DFT results

When the (110) surface of Nb2VAu (space group P4/mmm) (9.1 Å film) is calculated with HSE06 (remark: doubtful: it includes the strain energy of another functional's geometry), the E$_{surf}$ is 1.98 J/m^2.
When a $\mathrm{Ge_{Mo}}$ center in beta-MoZnO$_{4}$ (1 in 4) is calculated with r2SCAN+rVV10, the ΔE$_{sub}$ is 5.60 eV.
When a $\mathrm{v_{Al}}$ (q = 0) center (site 2 of 3) in ordered Ga$_{0.25}$Al$_{0.75}$N (space group P$\bar{1}$, no. 2) (32-atom cell) is calculated with r2SCAN, the total spin moment per cell is 3.002 μ_B and the maximum atom-resolved spin moment is 0.350 μ_B.
When a sheet of MnCa$_{2}$I$_{6}$ is calculated with r2SCAN+rVV10, the ionisation energy is 6.49 eV.
When In$_{5}$NiY$_{3}$ (space group P31m, no. 157) is calculated with PBEsol, the mean density of states in a window of roughly ±0.4 eV centred on E$_{F}$ is 0.397 states/eV per atom.
We ran HISS on CuLaCa$_{2}$ (space group P4mm, no. 99) and found that its mean density of states in a window of roughly ±0.4 eV centred on E$_{F}$ is 0.856 states/eV per atom.
We ran PBEsol on La$_{2}$Mg$_{6}$Ge$_{3}$ (space group P$\bar{6}$2m, no. 189) and found that its mean density of states in a window of roughly ±0.4 eV centred on E$_{F}$ is 0.235 states/eV per atom, its G$_{Hill}$ is 39.98 GPa, its Young's modulus (Voigt–Reuss–Hill average) is 96.71 GPa, its single-crystal elastic constant C11 is 103.5 GPa, its single-crystal elastic constant C12 is 27.32 GPa and its single-crystal elastic constant C13 is 32.35 GPa.
We ran BEEF-vdW on the (11$\bar{2}$0) face of Mo$_{3}$Ti$_{2}$ (space group R$\bar{3}$m, no. 166) (13.2 Å film) (remark: doubtful: it includes the strain energy of another functional's geometry) and found that its E$_{surf}$ is 2.44 J/m^2.
When the (100) face of CoScC$_{2}$ (space group P4/nmm, no. 129) (15.0 Å film) is calculated with HISS, the calculated E$_{gap}$ is 0.00 eV.
When Cu$_{6}$PdPt$_{5}$ (space group P2/m, no. 10) is calculated with r2SCAN, the shortest interatomic distance d$_{min}$ is 2.619 Å.
When a $\mathrm{Ga_{Sn}}$ center in SnGe$_{5}$ (space group P2$_{1}$/m, no. 11) (1 in 8) is calculated with PBEsol, the mean density of states in a window of roughly ±0.4 eV centred on E$_{F}$ is 0.115 states/eV per atom.
When CoBaO$_{2}$ (space group P3$_{1}$21, no. 152) is calculated with PBEsol+DMFT, the maximum PM-phase persistent d-shell moment is 2.837 μ_B and the maximum instantaneous local moment of a d shell is 2.869 μ_B.